Within PBEsol ΔSCF on r2SCAN+rVV10 geometries, a surface Si atom (bonded to 3 N, and to C of the adsorbate; 0.2 Å below the adsorbate-free surface's top heavy atom) beside intact adsorbed Ru(EtCp)2 on bare β-Si3N4(0001) (coverage 0.67 per nm²) (remark: its lab check passed, but had no case like this; the surface is metastable, as it has a lower form; partly dissociated, with a bond stretched by over 18%) is found to have a binding energy Eb of the silicon 2p3/2 level with respect to the vacuum level of the surface without adsorbates (calibrated to one measured line) of 106.03 eV and a Si 2p3/2 core-level shift with respect to the substrate line of -0.70 eV.